{"compound": "CH3CH(CH3)OH* → CH3CH(CH2)OH* + H* on Ir(111) already carrying 2.9 × 10¹⁴ PF3/cm²", "system": "1.03 nm² cell", "method": "harmonic transition-state theory on RPBE//rev-vdW-DF2", "remark": "any barrier to entering the layer is left out; may be too fast, as any rise to the separated fragments isn't counted", "log10 of the reaction probability per collision from the gas (300 °C, if the layer doesn't block it)": -14.8}
{"compound": "Ru(CH2CHCHCH2)(CO)3* → Ru(CH2CHCHCH)(CO)3* + H* on Ru(0001) already carrying 7.5 × 10¹⁴ CO/cm²", "system": "1.59 nm² cell", "method": "harmonic transition-state theory on RPBE//rev-vdW-DF2", "remark": "may be too fast, as any rise to the separated fragments isn't counted", "log10 of the reaction probability per collision from the gas (300 °C, if the layer doesn't block it)": -25.1}
{"compound": "reaction Rh(C2H4)2(Cp)* → Rh(C2H4)2* + (Cp)* on Rh(211) precovered with 7.9 NH per nm²", "system": "1.78 nm² cell", "method": "harmonic transition-state theory on r2SCAN+rVV10//rev-vdW-DF2", "remark": "the same calculation in rev-vdW-DF2 missed its lab check on clean surfaces' barriers; any barrier to entering the layer is left out; the slab's lower magnetic state isn't used; may be too fast, as any rise to the separated fragments isn't counted", "log10 of the reaction probability per collision from the gas (300 °C, if the layer doesn't block it)": -2.9}
{"compound": "HCOOH* → HCO* + OH* on Mo(321) precovered with 7.2 Cl atoms/nm²", "system": "1.11 nm² cell", "method": "harmonic transition-state theory on rev-vdW-DF2", "remark": "this method missed its lab check on clean surfaces' barriers; any barrier to entering the layer is left out", "log10 of the reaction probability per collision from the gas (300 °C, if the layer doesn't block it)": -0.2}
{"compound": "reaction ScCp2Cl* → ScCpCl* + (Cp)* on Al/Sc-terminated Al3Sc(111) precovered with 3.4 CH3CH(CH2)CH3 per nm²", "system": "2.03 nm² cell", "method": "harmonic transition-state theory on RPBE//rev-vdW-DF2", "remark": "DFT didn't follow the whole path; may be too fast, as any rise to the separated fragments isn't counted", "log10 of the reaction probability per collision from the gas (300 °C, if the layer doesn't block it)": -57.8}